Simulation summary

Within PBEsol, TbPtC2 (Amm2) is found to have a volume per atom of 14 Å³/atom. Within PBEsol, NbNi7 (Fm-3m) is found to have a volume per atom of 11 Å³/atom. Within PBEsol, Ru2IrCo3Ni2 (Pmmm) (biaxially strained by -1.5% in the (001) plane) is found to have a volume per atom of 11 Å³/atom. Ca5Cd (C2/m) was studied in r²SCAN+SOC, where its volume per atom equals 38 Å³/atom. Ti3S4Te2 (P3m1) was studied in rev-vdW-DF2, where its volume per atom equals 21 Å³/atom. Mg2CdZnO4 (P3m1) (biaxially strained by -1.2% in the (0001) plane) was studied in r2SCAN, where its volume per atom equals 13 Å³/atom. B4NP2As (Pmm2) (2 GPa) was studied in GFN1-xTB (tight binding) (remark: doubtful: it relaxed to a cell whose proportions differ from the given one's by over 8%), where its volume per atom equals 13 Å³/atom. Within HSE06, Ca3N2 (P-3m1) is found to have a volume per atom of 17 Å³/atom. Within CHGNet 0.3.0+D3(BJ) (machine-learned potential), C4H12Br4FeP (F-43m) (at 1 GPa) is found to have a volume per atom of 13 Å³/atom. Within vdW-DF-cx, YRh2Zn3 (P6/mmm) is found to have a volume per atom of 16 Å³/atom. V3Co4Ge4 (Immm) was studied in PBEsol, where its volume per atom equals 13 Å³/atom. ZrV2N (P4/nmm) was studied in AM05, where its volume per atom equals 13 Å³/atom.